Computed values

At the LAK level, C1 Ge1 Pb2 (P3m1, no. 156) shows a formation enthalpy of 1.00 eV atom⁻¹.
According to PBE+U, Eu2Pd5AlSi4 (Pmmm) has a formation enthalpy of -0.65 eV atom⁻¹.